{"compound": "La₆Bi₃SbSe₂", "space_group": "C2/m, monoclinic", "method": "r2SCAN+rVV10", "band centre from the Fermi level (filled shells, Se 4p) [eV]": -4.24}
{"compound": "La₆Si₂BiTe₃", "space_group": "C2/m, monoclinic", "method": "r2SCAN+rVV10", "band centre from the Fermi level (filled shells, Te 5p) [eV]": -3.42}
{"compound": "Ba₄SrLa₃Te₈", "space_group": "R-3m, rhombohedral", "method": "r2SCAN+rVV10", "band centre from the Fermi level (filled shells, Te 5s) [eV]": -11.88, "electrons per atom (filled shells, Te 5p)": 5.0, "band centre from the Fermi level (filled shells, Te 5p) [eV]": -3.58}
{"compound": "GaTi4Se8", "space_group": "R-3m", "method": "r²SCAN", "band centre from the Fermi level (filled shells, Se 4p) [eV]": -3.39}
{"compound": "CsNiPu₂Se₄", "space_group": "Cmcm, orthorhombic", "method": "r2SCAN+rVV10", "band centre from the Fermi level (filled shells, Pu 5f) [eV]": -0.99, "electrons per atom (filled shells, Se 4p)": 4.6, "band centre from the Fermi level (filled shells, Se 4p) [eV]": -3.30}
{"compound": "Ce₃ZnS₆", "space_group": "Cmc2₁, orthorhombic", "method": "r²SCAN", "band centre from the Fermi level (filled shells, S 3p) [eV]": -2.62}
{"compound": "Y₆GeTe₂Se₃", "space_group": "C2/m, monoclinic", "method": "r2SCAN+rVV10", "band centre from the Fermi level (filled shells, Te 5s) [eV]": -12.76, "electrons per atom (filled shells, Te 5p)": 4.5, "band centre from the Fermi level (filled shells, Te 5p) [eV]": -4.34, "electrons per atom (filled shells, Se 4p)": 4.6, "band centre from the Fermi level (filled shells, Se 4p) [eV]": -5.08}
{"compound": "La8GeTe4S3", "space_group": "R-3m", "method": "r2SCAN+rVV10", "band centre from the Fermi level (filled shells, Ge 4p) [eV]": -1.63, "electrons per atom (filled shells, Te 5s)": 1.6, "band centre from the Fermi level (filled shells, Te 5s) [eV]": -11.91, "electrons per atom (filled shells, Te 5p)": 4.4, "band centre from the Fermi level (filled shells, Te 5p) [eV]": -3.60, "electrons per atom (filled shells, S 3p)": 4.5}
{"compound": "Sn₄SbTeSe₂", "space_group": "P2/m, monoclinic", "method": "r2SCAN+rVV10", "band centre from the Fermi level (filled shells, Se 4p) [eV]": -3.28}
{"compound": "LaCu₄P₃", "space_group": "P4/mmm, tetragonal", "method": "r²SCAN", "band centre from the Fermi level (filled shells, P 3p) [eV]": -3.87}
{"compound": "K₂In₃Cl₈", "space_group": "C2/m, monoclinic", "method": "r2SCAN+rVV10", "band centre from the Fermi level (filled shells, Cl 3p) [eV]": -4.02}
{"compound": "Nb₂V₄C₃P₃", "space_group": "C2/c, monoclinic", "method": "r²SCAN", "band centre from the Fermi level (filled shells, P 3p) [eV]": -4.38}
{"compound": "ordered SnTe₀.₇₅Se₀.₂₅", "space_group": "P2/c, monoclinic", "method": "r2SCAN+rVV10", "band centre from the Fermi level (filled shells, Te 5p) [eV]": -3.39, "electrons per atom (filled shells, Se 4p)": 4.5, "band centre from the Fermi level (filled shells, Se 4p) [eV]": -3.62}